Computed values

When anion-doped polar o-ZrO$_{2}$ with 3.12% of the anion sites occupied by N and 1.56% of the O sites vacant as charge compensation (lattice-matched to the (001) plane of the polar phase at 0% biaxial strain, in its own lowest-energy orientation, Zr$_{32}$O$_{61}$N$_{2}$ supercell) is calculated with r2SCAN+rVV10 (remark: not checked against measurements), the energy relative to the polar Pca21 film is 0.0 meV per formula unit.